r²SCAN run on O9Sc4Sr3 [R3, #146] (remark: doubtful) finished: harmonic average of the effective mass of holes over crystal directions = 3.435 mₑ
r²SCAN run on AuCeGe [P6_3mc, #186], -1.6% isotropic strain within the (11-20) plane (remark: doubtful: the average over energy may be far from the value at the Fermi level itself, and can even change the other way) finished: DOS within ~0.2 eV of EF = 2.602 states/eV per atom
HSE06 run on CdMnSi [P4/nmm, #129] finished: V/N = 18.6 Å3/atom
r²SCAN run on CoNi2Ru [Imm2, #44] (remark: doubtful: it includes the strain energy of another functional's geometry) finished: enthalpy of formation = 0.12 eV/atom
MACE-MPA-0 (machine-learned potential) run on Co4Ge2Nb3Si2 [Immm, #71] finished: V/N = 13.6 Å3/atom
PBEsol run on AsCe2Cl2I [P4mm, #99] finished: enthalpy of formation = -1.60 eV/atom
HSE06 run on Sc6IrCo5 [Cmmm] finished: magnetic moment = 0.09 Bohr magnetons per atom
PBEsol+DMFT run on Co7Mn [Fm-3m, #225], -1% isotropic strain within the (001) plane finished: largest screened d-shell local moment in the paramagnetic phase = 2.046 μB, largest instantaneous d-electron local moment = 2.737 μB
HSE06@PBE run on TlPbI2Br [Pmmm], at 1 GPa finished: calculated smallest valence-to-conduction band gap at the same k-point = 1.844 eV
PBEsol run on AlHg2LiSe4 [I-4, #82] finished: Debye temperature (elastic) = 180.3 K
r²SCAN+D3(BJ) run on C4H3N3 [Pc, #7], at 6 gigapascals (remark: doubtful; without LO-TO splitting) finished: highest-frequency Γ mode without LO–TO splitting = 3309 cm⁻¹
PET-MAD-S 1.6 (machine-learned potential) run on In4Pb [P-3m1] (remark: without LO-TO splitting) finished: highest-frequency Γ mode without LO–TO splitting = 109 cm⁻¹